DFT results

amorphous Ga-Zn-O with Ga:Zn = 1:2, hydroxyl's O at interstitial H (charge +1) by r2SCAN with half a core hole (remark: such values missed their lab check; a learned potential made the glass; most sites include a lasting rearrangement of the glass) -> shift of the centroid of the O K-edge absorption (relative to the same atom without the defect, mean over 27 sites) 1.29 eV, shift of the centroid of the O K-edge absorption (relative to the same atom without the defect, lowest of 27 sites) 0.64 eV, shift of the centroid of the O K-edge absorption (relative to the same atom without the defect, highest of 27 sites) 1.74 eV, scatter (1σ) of the shift of the centroid of the O K-edge absorption (over 27 sites) 0.25 eV, shift of the centroid of the O K-edge absorption (relative to the same atom without the defect, mean over the 7 sites where it's bonded to 1 Ga and 1 Zn) 1.30 eV, shift of the centroid of the O K-edge absorption (relative to the same atom without the defect, mean over the 6 sites where it's bonded to 1 Ga and 2 Zn) 1.22 eV